First-principles data

At the r2SCAN+rVV10 with HSE06 band edges level, InSb(110) (F4̄3m)/GaP(110) (F4̄3m) shows a hole barrier from InSb into GaP of 0.46 eV and an electron barrier from GaP into InSb of -1.66 eV. At the DFT-r2SCAN level, the interface between Nb₆C₅ and GaN(0001) shows an interface energy of 0.12 J m-2.